First-principles data

Q: What does transition-state theory on rev-vdW-DF2//r2SCAN+rVV10 (no better than guessing on published processes) give for the initial uptake of bis(ethylcyclopentadienyl)ruthenium with no inhibitor on bare Cu(111) versus methylated amorphous SiO2 (a model of SiOCH), with 2.8 Si-CH3 and 1.4 OH per nm² (precursor at 10 Pa) (remark: this method missed its lab check on sticking probabilities; first steps on ideal surfaces, not a film's selectivity; one patch of a glass that a learned potential made; the limits are for a further step that takes 1 s or no time; the slab may have a lower form; this approach missed its lab check on selectivity; uptake on Cu(111) may be too high; uptake on SiOCH may be too high)?
A: The lower bound on the base-10 logarithm of the uptake rate on Cu(111) relative to SiOCH at 150 °C is 12.1, the lower bound on the base-10 logarithm of the uptake rate on Cu(111) relative to SiOCH at 250 °C is 11.2, the lower bound on the base-10 logarithm of the uptake rate on Cu(111) relative to SiOCH at 350 °C is 8.9, the upper limit of the log10 uptake-rate ratio Cu(111)/SiOCH at 150 °C is 17.2, the upper limit of the log10 uptake-rate ratio Cu(111)/SiOCH at 250 °C is 13.0 and the upper limit of the log10 uptake-rate ratio Cu(111)/SiOCH at 350 °C is 10.4.